compound  space group  functional  result
monoclinic BiRaBS₄  C2/m  r2SCAN+rVV10  electron density of states mass 3.3 m_e; effective density of conduction states at 300 K 1.5e+20 per cm³; distance to the next conduction band 0.05 eV; hole mass 1.2 m_e; hole density of states mass 1.6 m_e; effective density of valence states at 300 K 5.3e+19 per cm³
monoclinic NiSr₂Br₆  P2₁/c  r2SCAN+U+rVV10  electron density of states mass 13 m_e; effective density of conduction states at 300 K 1.2e+21 per cm³; distance to the next conduction band of its spin 0.04 eV; hole mass 8.3 m_e; hole density of states mass 12 m_e; effective density of valence states at 300 K 9.9e+20 per cm³
orthorhombic V₂Mn₂CsO₇Cl  Pma2  r2SCAN+U  electron density of states mass 11 m_e; effective density of conduction states at 300 K 9.5e+20 per cm³; distance to the next conduction band of its spin 0.00 eV; hole mass 8.1 m_e; hole density of states mass 9.8 m_e; effective density of valence states at 300 K 7.7e+20 per cm³
monoclinic KCrCO₇P  P2₁  r2SCAN+U  electron density of states mass 12 m_e; effective density of conduction states at 300 K 1e+21 per cm³; distance to the next conduction band of its spin 0.00 eV; distance to the conduction bottom of the other spin 1.74 eV; hole mass 2.8 m_e; hole density of states mass 2.3 m_e
Sr2(O2)Br3  C2/m  r2SCAN+rVV10  electron density of states mass 14 m_e; effective density of conduction states at 300 K 1.3e+21 per cm³; distance to the next conduction band of its spin 2.47 eV; hole mass 13 m_e; hole density of states mass 9.1 m_e; effective density of valence states at 300 K 6.9e+20 per cm³
K2WF6  P42/mnm  r2SCAN+U  electron density of states mass 18 m_e; effective density of conduction states at 300 K 1.9e+21 per cm³; distance to the next conduction band of its spin 0.00 eV; distance to the conduction bottom of the other spin 0.97 eV; hole density of states mass 16 m_e; effective density of valence states at 300 K 1.6e+21 per cm³
Ag2InAsS4  P1  r2SCAN meta-GGA  electron density of states mass 1.3 m_e; effective density of conduction states at 300 K 3.7e+19 per cm³; distance to the next conduction band 0.64 eV; hole mass 1.0 m_e; hole density of states mass 2.0 m_e; effective density of valence states at 300 K 7.2e+19 per cm³
orthorhombic Al₂Pb₂Si₂O₉  Pbcn  r2SCAN meta-GGA  electron density of states mass 0.72 m_e; effective density of conduction states at 300 K 1.5e+19 per cm³; distance to the next conduction band 0.20 eV; hole mass 3.4 m_e; hole density of states mass 4.4 m_e; effective density of valence states at 300 K 2.3e+20 per cm³